DFT results

Task: estimate the r2SCAN+D3(BJ)-ATM+SOC result for MoTaN2 (space group #164).
Answer: density of states within about 0.4 eV of the Fermi level 0.415 states/eV per atom